Computed values

## scission of surface-bound CHC(C)C(CH$_{3}$)CO into surface-bound CCC(CH$_{3}$)CO and CH on Ru(10-15)
harmonic transition-state theory on RPBE//rev-vdW-DF2 results
200 °C forward rate constant, log10(k/s⁻¹): -3.1
300 °C forward rate constant, log10(k/s⁻¹): -0.4
400 °C forward rate constant, log10(k/s⁻¹): 1.5
log10 of the reverse reaction rate per site in s⁻¹ at unit coverages and 300 °C: -1.3

## on Rh(211), the step SiHOC(CH$_{3}$)(CHC(CH$_{3}$)(O))(a) → acac(a) + SiH(a), acac: acetylacetonate
harmonic transition-state theory on rev-vdW-DF2 results
remark: this method missed its lab check on barriers; a bond is so stretched that an adsorbate may be little more than its pieces
200 °C forward rate constant, log10(k/s⁻¹): 9.1
300 °C forward rate constant, log10(k/s⁻¹): 9.8
400 °C forward rate constant, log10(k/s⁻¹): 10.3

## CH$_{2}$C(O)CHC + O → CHC(O)CHC + OH reaction with all species adsorbed on Mo(110)
harmonic transition-state theory on rev-vdW-DF2 results
remark: this method missed its lab check on barriers
log₁₀(k$_{1}$/s⁻¹), forward step, per site with θ = 1 for each adsorbed reactant, T = 200 °C: -2.9
log₁₀(k$_{1}$/s⁻¹), forward step, per site with θ = 1 for each adsorbed reactant, T = 300 °C: -0.2
log₁₀(k$_{1}$/s⁻¹), forward step, per site with θ = 1 for each adsorbed reactant, T = 400 °C: 1.8
log10 of the reverse reaction rate per site in s⁻¹ at unit coverages and 300 °C: 9.5

## HCHO(ads) → HCO(ads) + H(ads) on the Ir(111) surface
harmonic transition-state theory on RPBE//rev-vdW-DF2 results
remark: the saddle is mainly another motion than the bond's breaking
200 °C forward rate constant, log10(k/s⁻¹): 12.0
300 °C forward rate constant, log10(k/s⁻¹): 12.2
400 °C forward rate constant, log10(k/s⁻¹): 12.3
log10 of the reverse reaction rate per site in s⁻¹ at unit coverages and 300 °C: 4.6
log10 of the reactive uptake coefficient per gas-surface collision at T = 300 °C: -3.7

## the reaction Al(C2H5)3Cl* → Al(C2H5)2Cl* + C2H5* on Al/Sc-terminated Al3Sc(111)
harmonic transition-state theory on rev-vdW-DF2 results
remark: this method missed its lab check on barriers
200 °C forward rate constant, log10(k/s⁻¹): 8.1
300 °C forward rate constant, log10(k/s⁻¹): 8.8
400 °C forward rate constant, log10(k/s⁻¹): 9.4
log10 of the reverse reaction rate per site in s⁻¹ at unit coverages and 300 °C: 3.0

## CH$_{3}$CCH* → CH$_{3}$CC* + H* on the Si-terminated tetragonal MoSi$_{2}$(112) surface
harmonic transition-state theory on RPBE//rev-vdW-DF2 results
200 °C forward rate constant, log10(k/s⁻¹): 4.3
300 °C forward rate constant, log10(k/s⁻¹): 5.9
400 °C forward rate constant, log10(k/s⁻¹): 7.0
log10 of the reactive uptake coefficient per gas-surface collision at T = 300 °C: -1.6

## the reaction SiCl3N(CH3)2* → N(CH3)2* + SiCl3* on Si-terminated C54-TiSi2(111)
harmonic transition-state theory on rev-vdW-DF2 results
remark: this method missed its lab check on barriers; only an estimate, as no saddle converged
200 °C forward rate constant, log10(k/s⁻¹): -1.1
300 °C forward rate constant, log10(k/s⁻¹): 1.2
400 °C forward rate constant, log10(k/s⁻¹): 2.8
log10 of the reverse reaction rate per site in s⁻¹ at unit coverages and 300 °C: -3.3
log10 of the reactive uptake coefficient per gas-surface collision at T = 300 °C: -11.0

## bond-breaking step that turns adsorbed CH$_{3}$CHCHC into adsorbed CH$_{2}$CHCHC plus hydrogen adatom on Co/Si-terminated CoSi(100)
harmonic transition-state theory on RPBE//rev-vdW-DF2 results
200 °C forward rate constant, log10(k/s⁻¹): 0.4
300 °C forward rate constant, log10(k/s⁻¹): 2.5
400 °C forward rate constant, log10(k/s⁻¹): 4.0
log10 of the reverse reaction rate per site in s⁻¹ at unit coverages and 300 °C: 6.9

## reaction Me-amd* → CH3NC(CH3)NCH2* + H* on Al/Ni-terminated NiAl(110), Me-amd: N,N'-dimethylacetamidinate
harmonic transition-state theory on optB88-vdW//rev-vdW-DF2 results
remark: the same calculation in rev-vdW-DF2 missed its lab check on barriers
200 °C forward rate constant, log10(k/s⁻¹): 1.0
300 °C forward rate constant, log10(k/s⁻¹): 3.0
400 °C forward rate constant, log10(k/s⁻¹): 4.4
log10 of the reverse reaction rate per site in s⁻¹ at unit coverages and 300 °C: 5.7

## reaction Mo((CH3)3CN)* → Mo* + (CH3)3CN* on Mo/N-terminated β-Mo2N(001)
harmonic transition-state theory on r²SCAN+rVV10//rev-vdW-DF2 results
remark: the same calculation in rev-vdW-DF2 missed its lab check on barriers; the program warned about an electronic state; the barrier may be too low, as DFT didn't follow the whole path
200 °C forward rate constant, log10(k/s⁻¹): 2.4
300 °C forward rate constant, log10(k/s⁻¹): 4.3
400 °C forward rate constant, log10(k/s⁻¹): 5.6

## CH$_{2}$CO(ads) → CH$_{2}$C(ads) + O(ads) on the W(110) surface
harmonic transition-state theory on r²SCAN+rVV10//rev-vdW-DF2 results
remark: the same calculation in rev-vdW-DF2 missed its lab check on barriers
200 °C forward rate constant, log10(k/s⁻¹): 9.9
300 °C forward rate constant, log10(k/s⁻¹): 10.5
400 °C forward rate constant, log10(k/s⁻¹): 11.0
log10 of the reverse reaction rate per site in s⁻¹ at unit coverages and 300 °C: -6.5
log10 of the reactive uptake coefficient per gas-surface collision at T = 300 °C: 0.0

## reaction Ta((CH3)3CN)(N(CH3)2)2(NH3)* → Ta((CH3)3CN)(N(CH3)2)(NH3)* + N(CH3)2* on N-terminated ε-TaN(10-11)
harmonic transition-state theory on RPBE//rev-vdW-DF2 results
remark: the barrier may be too low, as DFT didn't follow the whole path
200 °C forward rate constant, log10(k/s⁻¹): 6.3
300 °C forward rate constant, log10(k/s⁻¹): 7.6
400 °C forward rate constant, log10(k/s⁻¹): 8.6
log10 of the reverse reaction rate per site in s⁻¹ at unit coverages and 300 °C: -2.6

## CCHCHC* dissociation into CHCHC* and C* on the Al-terminated γ-TiAl(110) surface
harmonic transition-state theory on r²SCAN+rVV10//rev-vdW-DF2 results
remark: the same calculation in rev-vdW-DF2 missed its lab check on barriers; the slab's lower magnetic state isn't used
200 °C forward rate constant, log10(k/s⁻¹): -3.3
300 °C forward rate constant, log10(k/s⁻¹): -0.5
400 °C forward rate constant, log10(k/s⁻¹): 1.5
log10 of the reverse reaction rate per site in s⁻¹ at unit coverages and 300 °C: 2.6

## reaction Al(EtCp)(CH3)* → Al(EtCp)* + CH3* on Al-terminated RuAl(100)
harmonic transition-state theory on optB88-vdW//rev-vdW-DF2 results
remark: the same calculation in rev-vdW-DF2 missed its lab check on barriers
200 °C forward rate constant, log10(k/s⁻¹): 0.0
300 °C forward rate constant, log10(k/s⁻¹): 2.3
400 °C forward rate constant, log10(k/s⁻¹): 4.0
log10 of the reverse reaction rate per site in s⁻¹ at unit coverages and 300 °C: 4.9

## Al(CH$_{3}$O)I* dissociation to AlI* + CH$_{3}$O* on Al$_{3}$Ta(110)-Al
harmonic transition-state theory on rev-vdW-DF2 results
remark: this method missed its lab check on barriers; the saddle has no imaginary mode on a rigid slab
200 °C forward rate constant, log10(k/s⁻¹): 4.9
300 °C forward rate constant, log10(k/s⁻¹): 6.2
400 °C forward rate constant, log10(k/s⁻¹): 7.2

## chain-breaking step C6* → CCCC* + C2* on the Al-terminated Al$_{3}$Ti(110) slab, chain-C6: a chain of bare carbon atoms
harmonic transition-state theory on rev-vdW-DF2 results
remark: this method missed its lab check on barriers
200 °C forward rate constant, log10(k/s⁻¹): 2.6
300 °C forward rate constant, log10(k/s⁻¹): 4.4
400 °C forward rate constant, log10(k/s⁻¹): 5.6
log10 of the reverse reaction rate per site in s⁻¹ at unit coverages and 300 °C: 7.1